Simulation summary

## aluminium arsenide, +2% biaxial strain in the (111) plane
WC results
theoretical direct gap Eg,dir: 1.276 eV
measured: unstrained AlAs (F-43m): smallest direct gap 3.02 eV (300 K)